DFT results

According to CHGNet 0.3.0 (machine-learned potential), the (010) monoclinic MnHfO4 surface (No. 13) (5.1-Å-thick slab) (remark: not the ground state) has a surface energy γ of 0.8 J m-2.
According to rev-vdW-DF2, the (100) orthorhombic ZnAg2Ca3 surface (No. 65) (10.2-Å-thick slab) has an electron work function of 3.0 eV.